a free-standing (100) film of 6 cation layers cut from antipolar orthorhombic (Pbca) Hf0.5Zr0.5O2, indexed on a 10.0 × 5.2 × 5.1 Å cell, Hf and Zr in alternate planes, with 3 H2O taken up on each face per 27 Å² cell; LDA on r2SCAN+rVV10 geometries (remark: not checked against measurements; some molecules are loosely bound and turn easily; sensitive to the arrangement of H); magnitude of the difference between its faces' vacuum levels 0.00 eV
free-standing (100) slab of cubic (Fm-3m) HfO2 with 6 cation layers, surface loading of 2 H2O for every 25 Å² of each face; HSE06 on r2SCAN+rVV10 geometries (remark: not checked against measurements; the film left that phase as it relaxed, and what it became depends on the search; sensitive to the arrangement of H); magnitude of the difference between its faces' vacuum levels 1.27 eV